DFT results

[RPBE] tungsten at the coincidence-lattice interface between Ru(0001) and the O-terminated (0001) face of α-quartz SiO2, one solute atom per 0.82 nm², matched at 13:4 surface cells, rotated by 13.9°, SiO2 strained by -0.9% and -0.9% (remark: not checked against measurements; an idealized interface, with no sites tried inside the SiO2): lowest segregation energy, referenced to a substitutional site in bulk Ru (negative values favour segregation) = -1.16 eV
[r2SCAN meta-GGA] a-InGaZnO4, O atom (bonded to 1 In, 2 Ga and 1 Zn; 3.91 Å from the defect) at interstitial H (charge -1; as H on metal; nearest metals Ga at 1.9 Å, In at 1.9 Å, Ga at 3.2 Å, Ga at 3.2 Å and Ga at 3.4 Å) (remark: not checked against measurements; a learned potential made the glass; usually not the lowest form at this charge; includes a lasting rearrangement of the glass; without the cell's charged background, about 0.2 eV higher per unit of positive charge; with the core hole its sign may differ): initial-state O 1s binding energy relative to the average for oxygen in the defect-free film = 0.99 eV, initial-state O 1s core-level binding energy shift relative to the same atom in the defect-free structure = 0.00 eV
[DFT (PBEsol)] Mo at the (21-31) twin boundary in hcp Ru, one solute atom per 0.93 nm² (remark: only its sign in r2SCAN was checked against measurements): Δ(2γ_int) per solute atom in the Rice-Wang model, solute at its most stable site on either fracture surface (negative = embrittling) = -0.03 eV
[HSE06 hybrid DFT] quartz (silica) (P3_221), N(O)–As(Si) center, charge -1, spin 1/2, about C1 symmetry, nucleus: As with 1 N at 1.70 Å and 3 O at 1.80 to 1.95 Å, part of the defect and with the most spin (remark: this charge is never the stable one; the isotropic part lacks core polarization; in a test radical the isotropic part was over 25% off the all-electron value): A_iso(⁷⁵As) = 3665 MHz, axial hyperfine interaction parameter b for ⁷⁵As (where A∥ = a + 2b) = 103 MHz
[DFT-LDA] tetragonal P42/nmc Hf0.5Zr0.5O2 with Te substituting 12.5% of the cations, stress-free, one quasi-random Hf14Zr14Te4O64 cell (remark: not checked against measurements; the tetragonal cell is distorted, and is tetragonal only on average): smallest pseudocubic lattice constant = 5.071 angstrom, intermediate-length cell edge in the pseudocubic setting = 5.082 angstrom, longest cell edge in the pseudocubic setting = 5.155 angstrom
[r2SCAN meta-GGA] monoclinic hafnia, F(i) center, charge -1, atom: O with 3 Hf at 2.06 to 2.11 Å, 1 F at 2.25 Å and 2 O at 2.47 to 2.64 Å, 2.2 Å from the defect: ground-state Bader charge of O = -1.27 e, change in O Bader charge relative to the perfect crystal = 0.02 e
[RPBE//rev-vdW-DF2] dissociation of adsorbed HF into F* and H* on Mo(110) at a F precoverage of 10.7 nm⁻², 1.12 nm² cell (remark: the layer has a lower arrangement that the search missed; the layer rearranges into a higher form than its reference, and a lower one may exist): difference in gas-referenced transition-state energy between the covered and clean surfaces (covered − clean) = 0.29 eV
[DFT (PBEsol)] ZrSi2 (Cmcm), off-center Pt on Zr's site (remark: not checked against measurements): formation energy relative to the most stable Pt site in the extreme Zr-rich limit, where a native defect has zero formation energy = 4.71 eV, formation energy relative to the most stable Pt site in the extreme Si-rich limit, where a native defect has zero formation energy = 0.00 eV, relative formation energy of Pt (most stable site = 0) at chemical potentials midway between the two limits = 1.97 eV
[harmonic transition-state theory on rev-vdW-DF2] the reaction Mo(NH3)F2* → MoF2* + NH3* on Mo/N-terminated β-Mo2N(001) (remark: this method missed its lab check on barriers): 200 °C forward rate constant, log10(k/s⁻¹) = 5.6, 300 °C forward rate constant, log10(k/s⁻¹) = 6.8, 400 °C forward rate constant, log10(k/s⁻¹) = 7.7
[r2SCAN+rVV10] bare Si(100), with buckled dimers (p(2×2)), reaction MoCl5 → MoCl4* + Cl* (dissociative adsorption), 1.18 nm² cell (remark: its electronic state is in doubt; other bonds change too): zero-point energy correction to the reaction energy from the separated reactants to the product = 0.04 eV
[LAK on r2SCAN geometries] a-InGaO (In:Ga = 1:5), Ga atom (bonded to 5 O; 3.51 Å from the defect) at an O vacancy holding one H (charge -1; as H on metal; the missing O was bonded to 1 In and 3 Ga; nearest metals Ga at 1.5 Å, Ga at 2.1 Å, Ga at 2.1 Å, In at 2.3 Å and In at 3.5 Å) (remark: such values missed their lab check; a learned potential made the glass; metals trap two of the electrons, and in HSE06 such forms are almost never as stable as charge +1): NQCC C_Q for Ga-71 = -24.6 MHz
[rev-vdW-DF2] H-covered Ge(001)-2×1, with its top layer of Si, band of the Si-H stretch of SiH bonded to two Ge (one mode per cell) at the reacting site after the step H* + H* → H2(g) (with both atoms from the first of two neighbouring top atoms that aren't dimerised (SiH-H and SiH-H); each site atom also has an outer H), 2.6 nm² cell (remark: not checked against measurements; the product may have lower forms): IR intensity per cell with the field normal to the surface = 17 km/mol
[HSE06-D3(BJ)//r2SCAN+rVV10] amorphous Al2O3 surface with an OH density of 7.2 nm⁻², H2 adsorbed on a full inhibitor layer of CF3COOH (bound by CF3COOH + OH* → C2O2F3* + H2O; 3.6 per nm²), 1.11 nm² cell (remark: r2SCAN+rVV10 missed its lab check on layers' densities and losses; one patch of a glass that a learned potential made; the slab has a lower form): adsorption energy of the intact molecule, negative when bound = -0.14 eV
[PBEsol (partly with r2SCAN force constants) + T-matrix and Boltzmann transport] β-silicon nitride (P6_3/m), Ti(Si) center, neutral, 1e20 defects/cm³, averaged over directions (remark: the same calculation in r2SCAN missed its lab check; this method makes the pure crystal's conductivity far too high): κ_ph at 300 K for a 20 nm phonon-boundary scattering length = 17.8 W/(m K), κ_ph at 300 K for a 100 nm phonon-boundary scattering length = 34.7 W/(m K), κ_ph at 300 K for a 1000 nm phonon-boundary scattering length = 60.4 W/(m K)
[r2SCAN meta-GGA] amorphous In-Ga-Zn oxide (In:Ga:Zn = 1:1:4), O atom (bonded to 4 Zn; 2.90 Å from the defect) at an O vacancy holding one H (charge -1; as H on metal; the missing O was bonded to 4 Zn; nearest metals Zn at 1.9 Å, Zn at 2.1 Å, Zn at 2.1 Å, Zn at 2.8 Å and Zn at 3.0 Å) (remark: not checked against measurements; a learned potential made the glass; it may ionize in a larger cell; metals trap two of the electrons, and in HSE06 such forms are almost never as stable as charge +1; without the cell's charged background, about 0.2 eV higher per unit of positive charge; with the core hole its sign may differ): initial-state O 1s binding energy relative to the average for oxygen in the defect-free film = 0.20 eV, initial-state O 1s core-level binding energy shift relative to the same atom in the defect-free structure = 0.12 eV
[HSE06 on r2SCAN geometries] amorphous In-Ga-Zn oxide (In:Ga:Zn = 2:2:1), In atom (bonded to 6 O at 2.10 to 2.29 Å), defect-free, quenched sample 3 (remark: such values missed their lab check, which had only other elements; a learned potential made the glass; the sign means little, as η is near 1): C_Q (e²qQ/h) of ¹¹⁵In = 155 MHz
[PBE0-D3(BJ)//ωB97X-D3(BJ)] gas-phase dissociative electron attachment e⁻ + MoO2(acac) → MoO2 + acac⁻, acac: acetylacetonato (remark: not checked against measurements): thermodynamic energy threshold E_thr at 0 K = 2.48 eV
[transition-state theory on PBEsol] isolated Mo adatom on Cu(100) whose top layer contains Co at a fraction of 1/4 (remark: not checked against measurements; a lower route may have been missed; functionals disagree on its spin; the added element's arrangement is assumed): jump rate per path along the easiest diffusion direction at 25 °C = 2.7e-16 s⁻¹, jump rate per path along the easiest diffusion direction at 100 °C = 1.4e-10 s⁻¹, jump rate per path along the easiest diffusion direction at 250 °C = 0.00043 s⁻¹, jump rate per path along the easiest diffusion direction at 400 °C = 1.7 s⁻¹
[optB88-vdW//r2SCAN+rVV10] hydroxylated m-ZrO2(-111) slab carrying 4.5 bridging OH per nm², reaction [C6H6N]* + Ru(EtCp)2 → EtCp* + [C6H6N]Ru(EtCp)* (Ru(EtCp)2 = bis(ethylcyclopentadienyl)ruthenium) at a full inhibitor layer of aniline (bound by aniline + OH* → C6H6N* + H2O; 2.3 per nm²), 1.33 nm² cell (remark: not checked against measurements): energy of the adsorbed products relative to the separated reactants = 0.61 eV
[ωB97M-V/SMD//B3LYP-D4] first intermediate in the aqueous cleavage of the Si-Si bond of SiH2(OH)-Si(GeH3)3 (a cluster model of SiGe) by HF, 3 further explicit waters, etchant at 1 mol/L, associative path; at this point: adduct: WBI of the Si–Si bond to the leaving group = 0.89, IAO partial charge of the central Si = 1.00 e, leaving-silicon IAO charge = -0.10 e, bond order (Wiberg) of the new Si–F linkage = 0.36
[scalar-relativistic ωB97M-V] an isolated pair of neutral Rb and Zr atoms, lowest electronic state found, relative to the separate atoms (remark: not checked against measurements): energy relative to the separated atoms at R = 0.3 Å = 9299.6 eV, energy relative to the separated atoms at R = 0.35 Å = 6200.8 eV, energy relative to the separated atoms at R = 0.4 Å = 4337.7 eV, energy relative to the separated atoms at R = 0.45 Å = 3172.7 eV, energy relative to the separated atoms at R = 0.5 Å = 2285.9 eV, energy relative to the separated atoms at R = 0.6 Å = 1236.5 eV
[rev-vdW-DF2] free-standing puckered GeSe ML with O at one Se site (remark: an unsure charge correction; such values missed their lab check): (2+/0) thermodynamic transition level above the valence band edge = -1.08 eV, (2+/0) thermodynamic transition level below the conduction band edge = 2.27 eV, charge-state transition energy E(+2/0) on the absolute vacuum scale = -5.79 eV, (0/2-) thermodynamic transition level above the valence band edge = 1.37 eV, (0/2-) thermodynamic transition level below the conduction band edge = -0.18 eV, charge-state transition energy E(0/-2) on the absolute vacuum scale = -3.34 eV
[LAK on r2SCAN geometries] amorphous mixed oxide of indium, gallium and zinc in the atomic proportions 1:3:2, H atom (neighbours Ga at 1.54 Å (which has 3 O), Zn at 2.07 Å (3 O); nearest O at 2.51 and 2.60 Å) at an O vacancy holding two H (charge 0; as two H on metals; the missing O was bonded to 1 In, 1 Ga and 2 Zn; nearest metals Zn at 1.7 Å, Ga at 1.9 Å, Zn at 2.3 Å, In at 2.4 Å and Zn at 3.5 Å) (remark: such values missed their lab check, which had only other elements; a learned potential made the glass): electric quadrupole coupling constant C_Q of the ²H nucleus = 0.084 MHz, η (EFG) = 0.16
[r2SCAN meta-GGA] N dangling bond (backed by two Si) with O in place of the N near the interface of nitrided SiO2 on Si(001), 2.0 Å into the amorphous SiO2 from interface 2 (remark: one site in one model; shallow levels aren't counted): q for all E_F within the Si band gap = 0.00 e
[collision-limit rate theory on CCSD(T)//ωB97X-D3(BJ)] protolytic elimination of HCl from RhCl(PF3)2 + CH3OH to form Rh(CH3O)(PF3)2 in the gas phase (remark: the same calculation in ωB97M-V missed its lab check on rates; no saddle was found, and the real rate may be far lower): log10 of an upper limit on the rate constant (cm³ molecule⁻¹ s⁻¹) at 100 °C in the high-pressure limit = -18.9, log10 of an upper limit on the rate constant (cm³ molecule⁻¹ s⁻¹) at 200 °C in the high-pressure limit = -17.2, log10 of an upper limit on the rate constant (cm³ molecule⁻¹ s⁻¹) at 300 °C in the high-pressure limit = -16.1, log10 of an upper limit on the rate constant (cm³ molecule⁻¹ s⁻¹) at 400 °C in the high-pressure limit = -15.2
[LAK on r2SCAN geometries] amorphous mixed oxide of indium, gallium and zinc in the atomic proportions 2:1:2, Ga atom (neighbours O at 1.89, 1.90 and 1.91 Å; nearest metal Zn at 3.02 Å; 1.78 Å from the defect) with the most spin in its sphere at an O vacancy (charge +1; the missing O was bonded to 3 In and 1 Ga; nearest metals Ga at 1.8 Å, In at 2.4 Å, In at 2.4 Å, In at 2.5 Å and Ga at 3.6 Å) (remark: not checked against measurements; a learned potential made the glass; the isotropic part lacks core polarization; this form is never the stable one in HSE06): Ga-69 isotropic HFCC = 2422 MHz, gallium-69 principal hyperfine value of least magnitude = 2346 MHz, gallium-69 principal hyperfine parameter A of intermediate magnitude = 2348 MHz, ⁶⁹Ga hyperfine coupling A_zz (largest-magnitude principal value) = 2573 MHz
[scalar-relativistic MP2] pair of neutral Na and Cs atoms in vacuum, lowest electronic state found, head-on collision, by centre-of-mass energy (remark: not checked against measurements; the basis may hold a barely bound electron too tightly): closest-approach distance at 3000 eV = 0.3512 angstrom
[r2SCAN meta-GGA] a Si vacancy near the interface of pseudomorphic Si0.75Ge0.25 on Si(001), 3.4 Å into the Si from interface 1, at a site bonded to 4 Si (remark: one site in one model; one charge is only metastable; a nearby site is lower; a lower state of another sort isn't counted; the same calculation in HSE06 missed its lab check): +1/0 trap level above the Si0.75Ge0.25 valence band edge = -0.16 eV
[a collision-limit estimate on ωB97M(2)//PBE0-D3(BJ)] gas-phase reaction RuCpMe(CO)2 → RuCpMe(CO) + CO (remark: not checked against measurements): log10 of the upper limit to the high-pressure-limit rate constant (s⁻¹) at 200 °C = -4.7, log10 of the upper limit to the high-pressure-limit rate constant (s⁻¹) at 300 °C = -0.7, log10 of the upper limit to the high-pressure-limit rate constant (s⁻¹) at 400 °C = 2.2
[r2SCAN+rVV10//rev-vdW-DF2] SiHF* dissociation to SiF* + H* on the Ti5Si3(0001) surface exposing both Si and Ti (remark: not checked against measurements; run without spin, with rev-vdW-DF2's change with spin added; the program warned about an electronic state): ΔE_rxn (species adsorbed separately) = -0.66 eV
[r2SCAN meta-GGA] non-polar orthorhombic (Pbcn) HfO2 with Ti on 6.25% of the cation sites, clamped to the polar phase's (001) plane at -2% biaxial strain, in its own lowest orientation, one quasi-random Hf30Ti2O64 cell (remark: not checked against measurements): energy relative to the polar o-phase (Pca2_1) film = -34.2 meV per formula unit
[HSE06 + Boltzmann transport with a constant relaxation time] Ca5Pb3 (P6_3/mcm), r2SCAN structure (remark: the same calculation in r2SCAN missed its lab check on Hall coefficients for a constant mean free path; so anisotropic that a polycrystal's value can lie far from the mean): ordinary Hall coefficient R_0 at 295 K in a weak field parallel to a (negative for electron-like carriers) = -2.47 ×10⁻¹⁰ m³/C, low-field ordinary Hall coeff. (295 K, B ∥ c, n-type negative) = -24.6 ×10⁻¹⁰ m³/C, direction-averaged ordinary low-field Hall coefficient R_H at 295 K (negative for electrons) = -9.84 ×10⁻¹⁰ m³/C